PBEsol ΔSCF on r2SCAN+rVV10 geometries gives a Si atom (bonded to 4 Cl, and to 2 O of the surface) of intact adsorbed SiCl4 on hydroxylated monoclinic ZrO2(-111), with 4.5 bridging OH per nm² (coverage 0.75 per nm²) (remark: not checked against measurements; partly dissociated, with a bond stretched by over 18%; a bond of the surface opens) a ΔE$_{B}$(Si 2p3/2) relative to Si bound to 4 Cl in SiCl$_{4}$(g) of -2.45 eV.
HSE06 ΔSCF on r2SCAN+rVV10 geometries predicts that a Si atom (in a molecule with no bond to the surface; bonded to 4 O) of intact adsorbed Si(OEt)4 on hydroxylated (0001) surface of α-Al$_{2}$O$_{3}$ with a bridging OH density of 15.3 nm⁻² (at a coverage of 0.73/nm²) (remark: not checked against measurements) has a core-level Si 2p3/2 binding-energy shift (relative to Si bonded to 4 O in gaseous Si(OEt)4) of -0.46 eV.